DFT results

According to PET-OMat-S (machine-learned potential), HFeSe2 [Pnnm] (+0.8% biaxial strain in the (001) plane) has a total energy per atom referenced to zero strain of 1.244 meV atom⁻¹ and an average in-plane stress (σxx + σyy)/2 (tensile > 0) of 1.712 GPa.
At the DFT-PBEsol level, a sheet of WS2 (both in-plane lattice constants changed by +2%) shows a total energy per atom referenced to zero strain of 11.22 meV atom⁻¹ and an average in-plane stress (tensile positive) of 3.053 N/m.